Calculated properties

Calculations on GaN with WC yield a theoretical smallest direct gap of 1.720 eV. When GaN (P63mc) is measured, the band gap is 3.44 eV (hexagonal, 298 K). With HSEsol, we obtain for O2Sc2Se (space group #139) a theoretical band gap of 1.91 eV. Calculations on a 2D sheet of S3Sb2 (uniaxially strained by +2.4% along a shortest lattice vector) with GGA-PBEsol yield an electron affinity of 5.33 eV. Calculations on SSn3Te2 (space group #164) (+2% [0001] uniaxial strain) with GGA-PBEsol yield a lowest optical phonon at the zone centre (negative if imaginary) of 15.05 cm⁻¹.